Simulation summary

According to PET-OMat-S (machine-learned potential), tetragonal BaCo2SbAs in No. 107 has a softest optical mode frequency at q = 0 (negative if unstable) of 91.64 cm^-1.